Simulation summary

[GGA-PBEsol] NiSi [Pmmn], (010) surface, 9.8 Å film: surface formation energy = 1.92 J m⁻²